Simulation summary

| compound | theory | remark | reaction energy (each species adsorbed separately) [eV] |
|---|---|---|---|
| decomposition of surface-bound BCl2 to surface-bound BCl and chlorine adatom on Ru(0001) | rev-vdW-DF2 | not checked against measurements | -1.06 |